Simulation summary

## HfTiCrSi2 (space group Cmmm)
DFT (LDA) results
formation enthalpy: -0.67 eV atom⁻¹

## Nb1 Rh1 (space group P4/mmm), bismuth dopant on a niobium site (Bi(Nb)), 1 out of 16
DFT-r2SCAN results
lattice constant a: 2.861 Å
lattice constant c: 3.860 Å
mean distance between the dopant and its 12 nearest neighbours: 2.877 Å
ΔV/V (per-atom volumes): 1.062 %